First-principles data

Task: estimate the PET-MAD, on structures that it relaxed and DFT didn't result for the (10-12) surface of ZrTa2C3 in P-3m1 (remark: on (10−12), O next to Zr, H to C and Zr).
Answer: MLIP activation barrier Ea for dissociation of adsorbed H2O at MLIP-optimized geometries 0.35 eV and MLIP transition-state energy for H2O dissociation on MLIP-relaxed structures -0.41 eV

Q: What does PET-MAD, on structures that it relaxed and DFT didn't give for the (10-17) surface of Hf2Ta2C3 in R-3m (remark: on (10−17), next to Ta)?
A: The MLIP activation barrier Ea for dissociation of adsorbed H2O at MLIP-optimized geometries is 0.36 eV, the MLIP transition-state energy for H2O dissociation on MLIP-relaxed structures is -0.66 eV and the machine-learned force field (MLFF) energy of side-by-side H2O dissociation products at MLFF-optimized geometries is -2.62 eV.

Q: What does PET-MAD, on structures that it relaxed and DFT didn't give for the (100) surface of rock-salt ScN in Fm-3m (remark: on (100), O next to Sc, H to N and Sc)?
A: The MLIP activation barrier Ea for dissociation of adsorbed H2O at MLIP-optimized geometries is 0.07 eV and the MLIP transition-state energy for H2O dissociation on MLIP-relaxed structures is -0.69 eV.

Task: estimate the PET-MAD, on structures that it relaxed and DFT didn't result for the (10-14) surface of HfTaC2 in R-3m (remark: on (10−14), O next to Hf, H to C and Hf).
Answer: MLIP activation barrier Ea for dissociation of adsorbed H2O at MLIP-optimized geometries 0.43 eV and MLIP transition-state energy for H2O dissociation on MLIP-relaxed structures -0.34 eV